Calculated properties

* clean Ru(0001) surface, C atom (bonded to H and 2 C; one of 2 alike) of intact adsorbed Mo(C6H6)2, coverage = 0.99/nm2: PBEsol ΔSCF on r2SCAN+rVV10 geometries (remark: its lab check passed, but had no case like this; partly dissociated, with a bond stretched by over 18%; at best metastable, as a reacted form is lower) C 1s XPS peak position on a Fermi-referenced binding-energy scale calibrated with one measured line 284.40 eV